Simulation summary

## HfO2/Si(001) stack, Si atom (bonded to 1 P at 2.20 Å and 3 Si at 2.37 to 2.42 Å; bonded to the added P; 1.6 Å into the Si from the interface) at a Si dangling bond (backed by two Si and one O) with P in place of the Si (charge -2; 0.4 Å into the Si from the interface) in a stack
PBEsol ΔSCF on HSE06 geometries results
remark: atoms' shifts narrowly missed their lab check; one small model of the interface; includes a wider rearrangement of the stack; the frozen core made Si's shifts 12% too large in test molecules
ΔBE(Si 2p) vs. the interior mean of defect-free Si: -0.24 eV
Si 2p ΔBE (initial-state part, ref. mean BE inside the Si without the defect): -0.26 eV
final-state shift ΔEFS(Si 2p) from the mean line inside defect-free Si: 0.02 eV

## vitreous Zn2SiO4, reaction Si-O + HCl → Si-Cl + H-O of one molecule with one Si-O bond, at one 1.66 Å bond picked for a low transition state and for a low product, with the attacked Si bonded to 4 O, and the leaving O to 1 Si and 2 Zn at angles of 125° and 130° to the bond, in the product
r2SCAN+rVV10 results
remark: a learned potential made the glass; other bonds change too; the molecule splits at another bond first
Bader charge on the attacked Si atom: 3.14 e
net Bader charge on the departing O: -1.27 e
Bader charge of the molecule-derived Cl: -0.74 e
Bader effective charge of the H atom that undergoes transfer: 0.63 e

## CH3O adsorbed on Ir(211) precovered with 1.6 hfac per nm², 1.82 nm² cell, hfac: hexafluoroacetylacetonate
RPBE//rev-vdW-DF2 results
remark: the same calculation in rev-vdW-DF2 missed its lab check on clean surfaces
formation energy relative to CH4(g), H2O(g) and H2(g): 0.69 eV

## InP in P63mc, hexagonal, wurtzite-type, stretched along [0001] with transverse and shear stresses relaxed to zero
r2SCAN meta-GGA results
elastic strain energy per atom under a tensile strain of 15%: 176.7 meV atom⁻¹
elastic strain energy per atom under a tensile strain of 16%: 197.2 meV atom⁻¹
elastic strain energy per atom under a tensile strain of 17.5%: 225.4 meV atom⁻¹
elastic strain energy per atom under a tensile strain of 20%: 271.8 meV atom⁻¹

## non-crystalline In-Ga oxide of metal composition In:Ga = 2:1, O atom (neighbours In at 2.12 Å (which has 6 O), In at 2.15 Å (3 O), In at 2.19 Å (6 O); 3.67 Å from the defect) at an O vacancy (charge 0; the missing O was bonded to 4 In; nearest metals In at 1.8 Å, In at 2.1 Å, In at 2.3 Å, In at 2.7 Å and Ga at 3.7 Å)
r2SCAN with half a core hole results
remark: such values missed their lab check; a learned potential made the glass
oxygen K-edge absorption threshold shift ΔE relative to the same atom in the absence of the defect: -0.11 eV
O K-edge absorption centroid shift relative to the same atom without the defect: -0.14 eV

## HCOOH* → HCOO* + H* on Ru(10-15) already carrying 8.9 × 10¹⁴ CO/cm², A = 1.35 nm²
harmonic transition-state theory on RPBE//rev-vdW-DF2 results
remark: the search may have missed a lower arrangement of the layer
log10 of the reverse rate coefficient in s⁻¹ per surface site at 300 °C, for unit coverages of the reacting species: 4.3

## polar orthorhombic (Pca21) Hf0.5Zr0.5O2 with S on 1.56% of the anion sites, stress-free, one quasi-random Hf16Zr16O63S cell
GGA-PBEsol results
remark: not checked against measurements
K_VRH: 209 GPa
shear modulus (Voigt–Reuss–Hill average): 105 GPa

## Si self-diffusion along the Σ3 (111)[1-10] symmetric tilt grain boundary in diamond-cubic Si, in the 0 charge state
r2SCAN meta-GGA results
remark: not checked against measurements; a filled level lies in the conduction band, so the defect's own charge may not be the cell's; not relaxed in its magnetic state
change in diffusion activation energy from bulk to boundary (direction of lowest activation energy): -0.27 eV

## non-crystalline Ga-Zn oxide of metal composition Ga:Zn = 1:5, H atom (of a hydroxyl; nearest O at 0.983 and 2.12 Å; its O has Ga at 1.86 Å (which has 4 O), Zn at 2.05 Å (4 O)) at interstitial H (charge -1; as a hydroxyl; nearest metals Ga at 2.4 Å, Zn at 2.4 Å, Zn at 2.8 Å, Zn at 3.0 Å and Zn at 3.1 Å)
HSE06 on r2SCAN geometries results
remark: such values missed their lab check, which had only other elements; a learned potential made the glass; metals trap two of the electrons, and in HSE06 such forms are almost never as stable as charge +1; includes a lasting rearrangement of the glass
²H NMR quadrupolar coupling parameter C_Q: 0.245 MHz
asymmetry parameter η of the electric field gradient tensor: 0.04

## amorphous In-Zn oxide (In:Zn = 5:1), In atom (bonded to 5 O; to 4 O without the defect; 2.67 Å from the defect) at interstitial H (charge -1; as a hydroxyl; nearest metals Zn at 2.5 Å, In at 2.6 Å, In at 2.6 Å, In at 2.7 Å and In at 3.1 Å)
r2SCAN meta-GGA results
remark: such values missed their lab check, which had only other elements; a learned potential made the glass; it may ionize in a larger cell; metals trap two of the electrons, and in HSE06 such forms are almost never as stable as charge +1; includes a lasting rearrangement of the glass
¹¹⁵In NQCC (C_Q): -191 MHz
asymmetry parameter η of the electric field gradient tensor: 0.47

## GaP (F-43m) with Ge on 6.25% of the Ga sites (1.5×10²¹ cm⁻³), periodic array of neutral dopants, at the undoped r2SCAN lattice
r2SCAN meta-GGA results
remark: not checked against measurements; rough, as the carriers share unlike valleys
mean normal strain (εxx + εyy + εzz)/3 on freeing the cell: 0.122 %
lattice strain Δa/a0 normalised by the number of dopant atoms per unit volume: 0.79 Å^3
theoretical lattice-strain contribution to the doping-induced band gap change: 0.006 eV

## TiB2 in P6/mmm, hexagonal, N trapped at a vacancy of Ti, nearest neighbors of N: 2 B
r2SCAN meta-GGA results
remark: rough, from a coarse k-mesh
defect relaxation volume: 2.2 Å^3

## dissociation of adsorbed CH3CH2CH2CH2 into adsorbed CH3CH2CH2CH and H on the Al/Ru-terminated RuAl(110) surface
RPBE//rev-vdW-DF2 results
forward barrier Ea,fwd, referenced to the adsorbed reactant: 0.24 eV

## I-precovered Mo(321) (5.4 I per nm²) with adsorbed CH3O, A = 1.11 nm²
rev-vdW-DF2 results
d_min(O–Mo), adsorbate O to surface Mo: 2.08 Å
d_C–H of the adsorbed species: 1.10 Å
d_C–O of the adsorbed species: 1.42 Å

## Tl-substituted 4H-SiC (P63mc, 6.25% of Si atoms replaced, dopant density 3.0×10²¹ cm⁻³), neutral impurity under periodic boundary conditions, hexagonal-layer site surrounded by 4 C, site-symmetry group 3m, cell held at the undoped r2SCAN lattice, without spin-orbit coupling
HSE06 on r2SCAN geometries results
remark: not checked against measurements; another form is close in energy, and other methods may prefer it; the conduction band edge is ill-defined
shift on doping of the fourth-lowest level into which the conduction band edge splits (minority spin): 0.709 eV
spectral weight of the fourth-lowest level into which the conduction band edge splits (minority spin): 10 %

## wurtzite AlN in P63mc, hexagonal, B atom occupying an Al lattice site paired with a Li atom occupying an Al lattice site, charge -1, spin 1/2, about C1 symmetry, nucleus: B with 4 N at 1.60 to 1.67 Å, part of the defect, 1.6 Å from the atom with the most spin
HSE06 hybrid DFT results
boron-11 quadrupole coupling constant (QCC): 0.33 MHz
ηQ: 0.41
Voronoi spin population of the atom: -0.013 electrons
net s-electron spin within the atom's projector augmented-wave sphere: -0.005 electrons
p-projected spin magnetization within the atom's PAW sphere: -0.015 electrons